Relaxed structures from a DFT study of the reaction PH2* + H* → PH* + H2(g) (elimination from an adsorbed fragment; the group's H leaves with the other site's H) at neighbouring atoms of two dimers in one row (Ge-PH2 and Ge-H) on otherwise H-covered Ge(001)-2×1

They can include metastable forms and reference structures, such as a clean host or a free molecule. Learned potentials proposed many of the starting structures, and made any amorphous part.

A slab (Ge112H49P), relaxed in r2SCAN+rVV10 with the first 64 atoms held:
162
Lattice="16.001 0 0 0 16.001 0 0 0 25" pbc="T T F"
H 2 0.829 6
H 6 0.829 6
H 10.001 0.829 6
H 14.001 0.829 6
H 2 3.171 6
H 6 3.171 6
H 10.001 3.171 6
H 14.001 3.171 6
H 2 4.829 6
H 6 4.829 6
H 10.001 4.829 6
H 14.001 4.829 6
H 2 7.171 6
H 6 7.171 6
H 10.001 7.171 6
H 14.001 7.171 6
H 2 8.83 6
H 6 8.83 6
H 10.001 8.83 6
H 14.001 8.83 6
H 2 11.172 6
H 6 11.172 6
H 10.001 11.172 6
H 14.001 11.172 6
H 2 12.83 6
H 6 12.83 6
H 10.001 12.83 6
H 14.001 12.83 6
H 2 15.172 6
H 6 15.172 6
H 10.001 15.172 6
H 14.001 15.172 6
Ge 2 2 7
Ge 6 2 7
Ge 10.001 2 7
Ge 14.001 2 7
Ge 2 6 7
Ge 6 6 7
Ge 10.001 6 7
Ge 14.001 6 7
Ge 2 10.001 7
Ge 6 10.001 7
Ge 10.001 10.001 7
Ge 14.001 10.001 7
Ge 2 14.001 7
Ge 6 14.001 7
Ge 10.001 14.001 7
Ge 14.001 14.001 7
Ge 0 2 8.414
Ge 4 2 8.414
Ge 8.001 2 8.414
Ge 12.001 2 8.414
Ge 0 6 8.414
Ge 4 6 8.414
Ge 8.001 6 8.414
Ge 12.001 6 8.414
Ge 0 10.001 8.414
Ge 4 10.001 8.414
Ge 8.001 10.001 8.414
Ge 12.001 10.001 8.414
Ge 0 14.001 8.414
Ge 4 14.001 8.414
Ge 8.001 14.001 8.414
Ge 12.001 14.001 8.414
Ge 4.031 0 9.822
Ge 7.969 0 9.823
Ge 12.032 0 9.823
Ge 15.969 0 9.823
Ge 4.03 4 9.822
Ge 7.969 4.001 9.823
Ge 12.032 4 9.822
Ge 15.97 4 9.822
Ge 4.031 8 9.822
Ge 7.969 8.001 9.823
Ge 12.033 8 9.822
Ge 15.97 8.001 9.823
Ge 4.03 12.001 9.822
Ge 7.969 12.001 9.823
Ge 12.032 12.001 9.822
Ge 15.97 12.001 9.822
Ge 2 0 11.15
Ge 2 4.001 11.15
Ge 10.001 4.001 11.149
Ge 10.001 8 11.148
Ge 10.001 12.001 11.149
Ge 10 0 11.15
Ge 2 8.001 11.15
Ge 2 12 11.15
Ge 6 0 11.32
Ge 14 0 11.321
Ge 5.999 3.999 11.319
Ge 14.001 4 11.32
Ge 5.999 8.001 11.319
Ge 14.001 8 11.321
Ge 5.999 12.001 11.319
Ge 14.001 12.001 11.32
Ge 2 2 12.513
Ge 10 2 12.513
Ge 2.001 6.001 12.514
Ge 10.004 6.001 12.513
Ge 2.001 10 12.514
Ge 10.004 10 12.512
Ge 2 14.001 12.513
Ge 10 14 12.513
Ge 5.999 2 12.782
Ge 14 2 12.784
Ge 5.996 6 12.78
Ge 14.002 5.999 12.783
Ge 5.996 10.001 12.78
Ge 14.003 10.001 12.783
Ge 5.999 14.001 12.783
Ge 14 14 12.784
Ge 0.118 2 14.073
Ge 3.881 2 14.073
Ge 8.117 2.001 14.072
Ge 11.882 2 14.073
Ge 0.119 6.001 14.073
Ge 3.882 6.002 14.075
Ge 8.115 6.002 14.063
Ge 11.885 5.999 14.075
Ge 0.119 10 14.073
Ge 3.882 9.999 14.076
Ge 8.116 9.999 14.063
Ge 11.886 10.001 14.075
Ge 0.118 14 14.073
Ge 3.881 14 14.073
Ge 8.117 14 14.072
Ge 11.881 14 14.073
Ge 0.752 0 15.333
Ge 3.248 0 15.333
Ge 8.751 0 15.333
Ge 11.247 0 15.334
Ge 0.753 4 15.333
Ge 3.248 4 15.334
Ge 8.75 4.004 15.33
Ge 11.246 4 15.334
Ge 0.754 8 15.334
Ge 3.25 8 15.339
Ge 8.743 8 15.337
Ge 11.247 8 15.332
Ge 0.753 12 15.334
Ge 3.249 12 15.335
Ge 8.75 11.997 15.33
Ge 11.246 12 15.335
H 0.217 -0.001 16.776
H 3.783 0 16.775
H 8.216 0 16.776
H 11.782 0 16.777
H 0.216 4 16.775
H 3.783 4 16.776
H 8.212 4.002 16.773
H 11.778 4.001 16.778
H 0.214 8 16.774
H 3.784 8.001 16.781
H 11.767 8.001 16.781
H 0.216 12 16.776
H 3.784 12.003 16.777
H 8.213 11.994 16.773
H 11.778 12.001 16.778
P 7.737 7.998 17.444
H 8.526 6.922 17.935
H 8.609 8.983 17.983

A slab (Ge112H47P, net moment 2 μB), relaxed in r2SCAN+rVV10 with the first 64 atoms held:
160
Lattice="16.001 0 0 0 16.001 0 0 0 25" pbc="T T F"
H 2 0.829 6
H 6 0.829 6
H 10.001 0.829 6
H 14.001 0.829 6
H 2 3.171 6
H 6 3.171 6
H 10.001 3.171 6
H 14.001 3.171 6
H 2 4.829 6
H 6 4.829 6
H 10.001 4.829 6
H 14.001 4.829 6
H 2 7.171 6
H 6 7.171 6
H 10.001 7.171 6
H 14.001 7.171 6
H 2 8.83 6
H 6 8.83 6
H 10.001 8.83 6
H 14.001 8.83 6
H 2 11.172 6
H 6 11.172 6
H 10.001 11.172 6
H 14.001 11.172 6
H 2 12.83 6
H 6 12.83 6
H 10.001 12.83 6
H 14.001 12.83 6
H 2 15.172 6
H 6 15.172 6
H 10.001 15.172 6
H 14.001 15.172 6
Ge 2 2 7
Ge 6 2 7
Ge 10.001 2 7
Ge 14.001 2 7
Ge 2 6 7
Ge 6 6 7
Ge 10.001 6 7
Ge 14.001 6 7
Ge 2 10.001 7
Ge 6 10.001 7
Ge 10.001 10.001 7
Ge 14.001 10.001 7
Ge 2 14.001 7
Ge 6 14.001 7
Ge 10.001 14.001 7
Ge 14.001 14.001 7
Ge 0 2 8.414
Ge 4 2 8.414
Ge 8.001 2 8.414
Ge 12.001 2 8.414
Ge 0 6 8.414
Ge 4 6 8.414
Ge 8.001 6 8.414
Ge 12.001 6 8.414
Ge 0 10.001 8.414
Ge 4 10.001 8.414
Ge 8.001 10.001 8.414
Ge 12.001 10.001 8.414
Ge 0 14.001 8.414
Ge 4 14.001 8.414
Ge 8.001 14.001 8.414
Ge 12.001 14.001 8.414
Ge 4.031 0 9.822
Ge 7.97 0 9.824
Ge 12.032 -0.001 9.824
Ge 15.97 0.001 9.822
Ge 4.03 4 9.821
Ge 7.969 4.001 9.822
Ge 12.034 4 9.821
Ge 15.97 4 9.822
Ge 4.029 8 9.821
Ge 7.97 8.001 9.823
Ge 12.034 8.002 9.823
Ge 15.97 8 9.822
Ge 4.03 12.001 9.821
Ge 7.968 12 9.823
Ge 12.034 12.001 9.823
Ge 15.969 12.001 9.822
Ge 2 0 11.149
Ge 2 4 11.149
Ge 10.001 3.999 11.145
Ge 2 8 11.149
Ge 2 12.001 11.149
Ge 9.999 0 11.154
Ge 10.001 8.001 11.151
Ge 10 12.002 11.15
Ge 6 0.002 11.319
Ge 14.002 0.001 11.32
Ge 5.999 3.999 11.318
Ge 14.002 4 11.321
Ge 5.998 7.999 11.317
Ge 14.003 7.999 11.32
Ge 5.999 12.003 11.319
Ge 14.002 12.001 11.322
Ge 2 2 12.512
Ge 10.001 2.003 12.511
Ge 2 6 12.513
Ge 10.008 6 12.509
Ge 2.001 10 12.512
Ge 10.017 10.006 12.518
Ge 2 14.001 12.512
Ge 10.008 13.993 12.521
Ge 6 2.001 12.782
Ge 14 2.001 12.784
Ge 5.995 6 12.778
Ge 14.001 5.999 12.783
Ge 5.993 9.999 12.777
Ge 14.005 9.999 12.782
Ge 5.998 14.002 12.781
Ge 14.003 14.003 12.782
Ge 0.118 2 14.072
Ge 3.882 2 14.071
Ge 8.118 2.005 14.069
Ge 11.881 2.002 14.072
Ge 0.118 6 14.072
Ge 3.882 5.999 14.073
Ge 8.117 5.995 14.056
Ge 11.885 5.999 14.074
Ge 0.12 10.001 14.072
Ge 3.881 10 14.072
Ge 8.108 10.012 14.064
Ge 11.896 9.998 14.083
Ge 0.119 14.001 14.072
Ge 3.882 14.002 14.071
Ge 8.109 13.993 14.079
Ge 11.892 14.002 14.081
Ge 0.754 0 15.333
Ge 3.249 0.001 15.333
Ge 8.75 0.001 15.324
Ge 11.245 0.002 15.333
Ge 0.753 4 15.333
Ge 3.248 3.999 15.333
Ge 8.749 4.004 15.333
Ge 11.245 4.001 15.334
Ge 0.752 8 15.332
Ge 3.247 8 15.333
Ge 8.747 8 15.343
Ge 11.246 7.998 15.334
Ge 0.755 12.001 15.332
Ge 3.25 12.002 15.332
Ge 11.258 12 15.34
Ge 8.742 11.997 15.37
H 0.217 -0.001 16.775
H 3.786 0.001 16.774
H 8.214 0.005 16.766
H 11.777 0.007 16.776
H 0.217 4 16.775
H 3.785 4.001 16.775
H 8.209 4.007 16.772
H 11.78 4.001 16.776
H 0.217 8 16.774
H 3.781 8.001 16.776
H 11.776 7.994 16.779
H 0.22 12 16.774
H 3.787 12.002 16.773
H 11.811 12.001 16.775
H 6.578 8.027 17.006
P 7.922 8.012 17.488

A slab (Ge112H47P), relaxed in r2SCAN+rVV10 with the first 64 atoms held:
160
Lattice="16.001 0 0 0 16.001 0 0 0 25" pbc="T T F"
H 2 0.829 6
H 6 0.829 6
H 10.001 0.829 6
H 14.001 0.829 6
H 2 3.171 6
H 6 3.171 6
H 10.001 3.171 6
H 14.001 3.171 6
H 2 4.829 6
H 6 4.829 6
H 10.001 4.829 6
H 14.001 4.829 6
H 2 7.171 6
H 6 7.171 6
H 10.001 7.171 6
H 14.001 7.171 6
H 2 8.83 6
H 6 8.83 6
H 10.001 8.83 6
H 14.001 8.83 6
H 2 11.172 6
H 6 11.172 6
H 10.001 11.172 6
H 14.001 11.172 6
H 2 12.83 6
H 6 12.83 6
H 10.001 12.83 6
H 14.001 12.83 6
H 2 15.172 6
H 6 15.172 6
H 10.001 15.172 6
H 14.001 15.172 6
Ge 2 2 7
Ge 6 2 7
Ge 10.001 2 7
Ge 14.001 2 7
Ge 2 6 7
Ge 6 6 7
Ge 10.001 6 7
Ge 14.001 6 7
Ge 2 10.001 7
Ge 6 10.001 7
Ge 10.001 10.001 7
Ge 14.001 10.001 7
Ge 2 14.001 7
Ge 6 14.001 7
Ge 10.001 14.001 7
Ge 14.001 14.001 7
Ge 0 2 8.414
Ge 4 2 8.414
Ge 8.001 2 8.414
Ge 12.001 2 8.414
Ge 0 6 8.414
Ge 4 6 8.414
Ge 8.001 6 8.414
Ge 12.001 6 8.414
Ge 0 10.001 8.414
Ge 4 10.001 8.414
Ge 8.001 10.001 8.414
Ge 12.001 10.001 8.414
Ge 0 14.001 8.414
Ge 4 14.001 8.414
Ge 8.001 14.001 8.414
Ge 12.001 14.001 8.414
Ge 15.958 -0.001 9.827
Ge 4.034 4.004 9.833
Ge 7.966 4.004 9.834
Ge 12.005 4.01 9.846
Ge 15.958 4.002 9.827
Ge 4.025 7.991 9.811
Ge 7.971 7.996 9.814
Ge 12.063 7.982 9.8
Ge 15.979 7.997 9.819
Ge 4.026 12.01 9.81
Ge 7.971 12.006 9.814
Ge 12.063 12.019 9.8
Ge 15.979 12.004 9.818
Ge 4.034 15.997 9.833
Ge 7.966 15.998 9.834
Ge 12.005 15.991 9.846
Ge 1.993 0.001 11.15
Ge 1.993 3.999 11.149
Ge 10.03 7.95 11.093
Ge 2.005 7.999 11.149
Ge 2.005 12.002 11.149
Ge 10.03 12.052 11.093
Ge 9.97 4.027 11.207
Ge 9.97 15.974 11.207
Ge 6.007 4.009 11.345
Ge 13.986 4.004 11.333
Ge 5.989 7.975 11.294
Ge 14.017 7.991 11.313
Ge 5.99 12.026 11.294
Ge 14.017 12.01 11.313
Ge 6.007 15.992 11.345
Ge 13.986 15.997 11.333
Ge 10.14 10 12.314
Ge 1.991 2 12.515
Ge 9.983 2 12.538
Ge 1.989 5.999 12.512
Ge 2.027 10.001 12.511
Ge 1.989 14.002 12.512
Ge 9.95 6.049 12.6
Ge 9.951 13.952 12.6
Ge 5.975 10 12.682
Ge 14.043 10.001 12.749
Ge 5.997 2 12.798
Ge 13.986 2 12.793
Ge 6.009 6.018 12.824
Ge 13.983 6.007 12.8
Ge 6.009 13.983 12.824
Ge 13.983 13.994 12.8
Ge 8.196 10.001 13.683
Ge 11.922 10 13.991
Ge 0.108 2 14.075
Ge 3.872 2 14.076
Ge 8.106 2.001 14.102
Ge 11.869 2 14.094
Ge 0.111 6.004 14.077
Ge 3.871 5.999 14.069
Ge 11.866 6.024 14.115
Ge 0.14 10.001 14.06
Ge 3.912 10.001 14.072
Ge 0.111 13.997 14.077
Ge 3.871 14.002 14.069
Ge 11.866 13.977 14.116
Ge 8.075 6.103 14.243
Ge 8.076 13.899 14.242
Ge 0.745 -0.001 15.335
Ge 3.239 -0.002 15.336
Ge 0.744 4.001 15.336
Ge 3.239 4.002 15.336
Ge 0.76 8.006 15.331
Ge 3.256 8.001 15.33
Ge 11.246 8.071 15.318
Ge 8.756 8.318 15.335
Ge 8.756 11.683 15.334
Ge 11.246 11.93 15.318
Ge 0.761 11.996 15.331
Ge 3.256 12 15.33
Ge 8.739 4.012 15.385
Ge 11.238 4.007 15.359
Ge 8.739 15.989 15.384
Ge 11.238 15.994 15.359
H 6.839 10 16.683
H 11.781 0.004 16.799
H 8.239 0.055 16.838
H 8.24 3.944 16.839
H 0.209 4.001 16.778
H 3.776 4.005 16.777
H 11.78 3.998 16.799
H 0.224 8.019 16.772
H 3.795 8.002 16.772
H 11.799 8.147 16.752
H 11.799 11.856 16.753
H 0.224 11.98 16.773
H 3.794 12 16.772
H 0.209 15.999 16.777
H 3.777 15.997 16.777
P 8.217 10 17.058

A slab (Ge112H47P), relaxed in r2SCAN+rVV10 with the first 64 atoms held:
160
Lattice="16.001 0 0 0 16.001 0 0 0 25" pbc="T T F"
H 2 0.829 6
H 6 0.829 6
H 10.001 0.829 6
H 14.001 0.829 6
H 2 3.171 6
H 6 3.171 6
H 10.001 3.171 6
H 14.001 3.171 6
H 2 4.829 6
H 6 4.829 6
H 10.001 4.829 6
H 14.001 4.829 6
H 2 7.171 6
H 6 7.171 6
H 10.001 7.171 6
H 14.001 7.171 6
H 2 8.83 6
H 6 8.83 6
H 10.001 8.83 6
H 14.001 8.83 6
H 2 11.172 6
H 6 11.172 6
H 10.001 11.172 6
H 14.001 11.172 6
H 2 12.83 6
H 6 12.83 6
H 10.001 12.83 6
H 14.001 12.83 6
H 2 15.172 6
H 6 15.172 6
H 10.001 15.172 6
H 14.001 15.172 6
Ge 2 2 7
Ge 6 2 7
Ge 10.001 2 7
Ge 14.001 2 7
Ge 2 6 7
Ge 6 6 7
Ge 10.001 6 7
Ge 14.001 6 7
Ge 2 10.001 7
Ge 6 10.001 7
Ge 10.001 10.001 7
Ge 14.001 10.001 7
Ge 2 14.001 7
Ge 6 14.001 7
Ge 10.001 14.001 7
Ge 14.001 14.001 7
Ge 0 2 8.414
Ge 4 2 8.414
Ge 8.001 2 8.414
Ge 12.001 2 8.414
Ge 0 6 8.414
Ge 4 6 8.414
Ge 8.001 6 8.414
Ge 12.001 6 8.414
Ge 0 10.001 8.414
Ge 4 10.001 8.414
Ge 8.001 10.001 8.414
Ge 12.001 10.001 8.414
Ge 0 14.001 8.414
Ge 4 14.001 8.414
Ge 8.001 14.001 8.414
Ge 12.001 14.001 8.414
Ge 15.959 -0.001 9.826
Ge 4.034 4.004 9.833
Ge 7.967 4.004 9.834
Ge 12.005 4.01 9.846
Ge 15.959 4.001 9.826
Ge 4.024 7.991 9.809
Ge 7.971 7.996 9.815
Ge 12.062 7.982 9.801
Ge 15.979 7.997 9.818
Ge 4.024 12.01 9.81
Ge 7.971 12.006 9.815
Ge 12.062 12.019 9.801
Ge 15.979 12.004 9.818
Ge 4.034 15.997 9.833
Ge 7.966 15.998 9.834
Ge 12.005 15.991 9.847
Ge 1.994 0.001 11.149
Ge 1.993 3.999 11.149
Ge 10.029 7.95 11.097
Ge 2.005 7.999 11.15
Ge 2.005 12.002 11.15
Ge 10.03 12.052 11.097
Ge 9.97 4.028 11.208
Ge 9.97 15.973 11.208
Ge 6.007 4.009 11.345
Ge 13.987 4.003 11.331
Ge 5.987 7.973 11.292
Ge 14.017 7.99 11.312
Ge 5.988 12.028 11.292
Ge 14.017 12.011 11.312
Ge 6.007 15.992 11.345
Ge 13.987 15.998 11.332
Ge 10.14 10.001 12.321
Ge 1.992 2 12.515
Ge 9.982 2 12.538
Ge 1.99 5.999 12.512
Ge 2.028 10.001 12.511
Ge 1.99 14.002 12.512
Ge 9.949 6.049 12.604
Ge 9.949 13.952 12.604
Ge 5.968 10 12.675
Ge 14.048 10.001 12.746
Ge 5.997 2 12.799
Ge 13.987 2 12.794
Ge 6.009 6.018 12.825
Ge 13.987 6.005 12.799
Ge 6.009 13.983 12.825
Ge 13.986 13.996 12.798
Ge 8.185 10.001 13.676
Ge 11.927 10.001 13.993
Ge 0.109 2 14.076
Ge 3.873 2 14.077
Ge 8.107 2 14.103
Ge 11.869 2 14.093
Ge 0.112 6.004 14.078
Ge 3.871 6 14.07
Ge 11.871 6.018 14.114
Ge 0.142 10.001 14.06
Ge 3.912 10.001 14.075
Ge 0.112 13.997 14.077
Ge 3.871 14.001 14.07
Ge 11.871 13.983 14.115
Ge 8.073 6.107 14.247
Ge 8.074 13.895 14.247
Ge 0.745 -0.001 15.336
Ge 0.746 4.001 15.336
Ge 3.24 4.002 15.336
Ge 0.762 8.006 15.331
Ge 3.258 8.001 15.333
Ge 11.26 8.068 15.317
Ge 8.77 8.32 15.33
Ge 8.77 11.681 15.33
Ge 11.259 11.933 15.317
Ge 0.762 11.996 15.331
Ge 3.258 12 15.333
Ge 3.24 15.999 15.336
Ge 8.738 4.013 15.385
Ge 11.238 4.005 15.36
Ge 8.738 15.988 15.386
Ge 11.238 15.996 15.361
H 11.783 0.005 16.8
H 8.242 0.057 16.841
H 8.242 3.942 16.841
H 0.21 4.001 16.778
H 3.777 4.005 16.777
H 11.782 3.996 16.8
H 0.223 8.019 16.772
H 3.794 8.001 16.774
H 11.798 8.144 16.757
H 11.797 11.858 16.757
H 0.222 11.981 16.771
H 3.793 12.002 16.774
H 0.21 15.999 16.778
H 3.777 15.998 16.777
P 8.003 10 16.915
H 9.09 10.002 17.837
